formula  space group  theory  second-order elastic constant C33 [GPa]  second-order elastic constant C44 [GPa]  polycrystalline Poisson's ratio ν (Hill average)  polycrystalline longitudinal elastic wave velocity vl [km s⁻¹]  transverse wave speed cT in a polycrystalline solid [km s⁻¹]  θD from the mean sound velocity [K]  measured
tetragonal GeS2  I-42d  SOGGA  41.38  26.93  0.229  3.531  2.093  243.0  GeS2 (amorphous): Debye temperature 170 K (low-temperature limit)